Calculated properties

CuAl2-type AgIn2, -4.5% biaxial strain in the (110) plane / HISS (remark: doubtful) / strain-induced change in total energy 23.50 meV/atom
zincblende MgSe in No. 216, +3% biaxial strain in the (110) plane / DFT-PBEsol / strain-induced change in total energy 11.04 meV/atom / average of the two in-plane principal stresses (tension taken as positive) 2.289 GPa
Cs3Au3P2 in R-3m, +2.25% uniaxial strain along [11-20] / DFT-PBEsol / strain-induced change in total energy 0.738 meV/atom / axial stress under uniaxial loading (tensile positive) 0.337 GPa
monoclinic Ta2O5 in No. 12, -1% biaxial strain in the (100) plane / DFT-PBEsol / strain-induced change in total energy 1.509 meV/atom / average of the two in-plane principal stresses (tension taken as positive) -1.357 GPa
trigonal In2Bi2Se5 in No. 164, -3% biaxial strain in the (0001) plane / BEEF-vdW / strain-induced change in total energy 10.85 meV/atom / average of the two in-plane principal stresses (tension taken as positive) -2.105 GPa
beta-SrGeP2O8, -1% uniaxial strain along [010] / MACE-MPA-0+D3(BJ) (machine-learned potential) / strain-induced change in total energy 0.815 meV/atom / axial stress under uniaxial loading (tensile positive) -2.105 GPa
cubic Sr2RuAlO6 in No. 225, +1.5% biaxial strain in the (001) plane, other dimensions held / MACE-MPA-0 (machine-learned potential) (remark: not the ground state) / strain-induced change in total energy 5.667 meV/atom / average of the two in-plane principal stresses (tension taken as positive) 4.931 GPa
Au, -3% biaxial strain in the (111) plane / r2SCAN+rVV10 (remark: doubtful) / strain-induced change in total energy 17.37 meV/atom
CuHg2InSe4 in I-4, +1% biaxial strain in the (001) plane / DFT-r2SCAN / strain-induced change in total energy 0.789 meV/atom / average of the two in-plane principal stresses (tension taken as positive) 0.471 GPa
rhombohedral Ga2SeS in No. 160, -1% biaxial strain in the (0001) plane / rev-vdW-DF2 / strain-induced change in total energy 1.961 meV/atom / average of the two in-plane principal stresses (tension taken as positive) -1.237 GPa
orthorhombic RbNbSe3 in No. 36, +1% biaxial strain in the (001) plane / DFT-PBEsol / strain-induced change in total energy 0.705 meV/atom / average of the two in-plane principal stresses (tension taken as positive) 0.385 GPa
monoclinic Na2LaBiS4 in No. 10, +0.5% uniaxial strain along [100] / DFT-r2SCAN / strain-induced change in total energy 0.096 meV/atom / axial stress under uniaxial loading (tensile positive) 0.246 GPa
orthorhombic Cd2Zn3S2Se3 in No. 44, +1.5% biaxial strain in the (001) plane, other dimensions held / DFT-PBEsol / strain-induced change in total energy 4.254 meV/atom / average of the two in-plane principal stresses (tension taken as positive) 1.900 GPa
A15 Nb3Si, +0.5% uniaxial strain along [110] / PET-MAD-S 1.6 (machine-learned potential) / strain-induced change in total energy 0.226 meV/atom / axial stress under uniaxial loading (tensile positive) 0.860 GPa
tetragonal RuAl2 in No. 139, -2.25% uniaxial strain along [110], other dimensions held / DFT-PBEsol / strain-induced change in total energy 8.113 meV/atom / axial stress under uniaxial loading (tensile positive) -8.683 GPa
tetragonal CdAs2 in No. 98, -4.5% biaxial strain in the (110) plane, other dimensions held / DFT-PBEsol / strain-induced change in total energy 44.96 meV/atom / average of the two in-plane principal stresses (tension taken as positive) -7.072 GPa
InAl2N3 in P3m1, +1% uniaxial strain along [0001] / DFT-r2SCAN / strain-induced change in total energy 1.325 meV/atom / axial stress under uniaxial loading (tensile positive) 3.705 GPa
Sn2S3Se in P-1, +1.6% biaxial strain in the (100) plane / rVV10 / strain-induced change in total energy 4.659 meV/atom / average of the two in-plane principal stresses (tension taken as positive) 1.822 GPa
orthorhombic TaVNi6 in No. 65, +1% uniaxial strain along [100] / PET-OMAD-S (machine-learned potential) / strain-induced change in total energy 1.006 meV/atom / axial stress under uniaxial loading (tensile positive) 2.822 GPa
rhombohedral KLaS2 in No. 166, -3% uniaxial strain along [1-100] / PBEsol+D3 / strain-induced change in total energy 5.233 meV/atom / axial stress under uniaxial loading (tensile positive) -1.959 GPa
tetragonal Cd2ZnSeTe2 in No. 119, +1.2% shear strain between [001] and [100] / DFT (LDA) / strain-induced change in total energy 0.333 meV/atom / shear component of the stress tensor 0.307 GPa
monoclinic HgSb2Se2Cl2 in No. 12, +1.6% biaxial strain in the (001) plane / PET-OMAD-S+D3(BJ) (machine-learned potential) / strain-induced change in total energy 2.159 meV/atom / average of the two in-plane principal stresses (tension taken as positive) 0.793 GPa
rutile GeO2 in No. 136, +2% uniaxial strain along [001] / AM05 / strain-induced change in total energy 4.498 meV/atom / axial stress under uniaxial loading (tensile positive) 7.711 GPa
trigonal In5GaP5As in No. 156, +2% biaxial strain in the (11-20) plane, other dimensions held / GFN1-xTB (tight binding) / strain-induced change in total energy 9.377 meV/atom / average of the two in-plane principal stresses (tension taken as positive) 2.786 GPa